DFT results

crystal; symmetry; case; theory; remark; defect formation energy [eV]
S5Se5Ta2W3; Cm; neutral S-on-Se antisite (S_Se) (site 1 of 5), 30-atom cell, from the pure elements; PET-OMAD-S (machine-learned potential); doubtful: it includes the strain energy of another functional's geometry; -0.4
Br6Cd2Sn; C2/m; neutral Br monovacancy (V_Br) (next to 1 Cd and 2 Sn), 36-atom cell, from the pure elements; PET-OMat-S+D3(BJ) (machine-learned potential); -; 2.4
Ge3Sn; R3m; neutral Sn-on-Ge antisite (Sn_Ge) (site 6 of 6), 32-atom cell, Ge-rich; DFT (PBEsol); -; 0.1
AsF6NaRb2; Fm-3m; neutral As monovacancy (V_As), 40-atom cell, from the pure elements; r2SCAN meta-GGA; doubtful: it includes the strain energy of another functional's geometry; 4.6
Mo2Ru2CN; Pm; neutral Mo vacancy (next to 2 C and 1 N), 36-atom cell, from the pure elements; MACE-MPA-0 (machine-learned potential); -; 1.6
MnNi2Zn; P4/mmm; neutral Ni-on-Mn antisite (Ni_Mn), 32-atom cell, from the pure elements; r²SCAN+rVV10; doubtful: it includes the strain energy of another functional's geometry; 1.0
Pt5W; R32; neutral Pt-on-W antisite (Pt_W), 24-atom cell, Pt-rich; DFT (PBEsol); -; -0.1
AsIn4N3; P3m1; neutral N monovacancy (V_N) (site 2 of 3), 32-atom cell, from the pure elements; optB88-vdW; doubtful: it includes the strain energy of another functional's geometry; 1.5
Hf2MoFe3; R-3m; neutral Mo-on-Fe antisite, 24-atom cell, from the pure elements; DFT (PBEsol); not the ground state; 0.7
Ba2IrO4; I4/mmm; neutral O vacancy (next to 1 Ir), 35-atom cell, from the pure elements; DFT (PBEsol); doubtful: two programs disagree under PBEsol; 3.7
InIr2O6; P-31m; neutral O monovacancy (V_O), 27-atom cell, from the pure elements; r2SCAN meta-GGA; -; 3.2
Ag3Al2Zn4; C2/m; neutral Ag monovacancy (V_Ag) (next to 2 Ag, 4 Al and 6 Zn), 36-atom cell, from the pure elements; DFT-LDA; doubtful: it includes the strain energy of another functional's geometry; 1.2